First-principles data

We ran DFT (PBEsol) on the band of the rock of CH3 bonded to Si (mixed with the antisymmetric Si-C stretch of CH3 bonded to Si; the 3rd highest in wavenumber of 3 such; 2 modes per cell) at the reacting site after the step SiMe3(NMe2) → SiMe3* + NMe2* on bare α-quartz SiO2(0001), closed by siloxane bridges (1.4 nm² cell) (remark: such values missed their lab check in r2SCAN+rVV10; the product may have lower forms) and found that its intensity-weighted band center in the harmonic approximation is 666 cm⁻¹.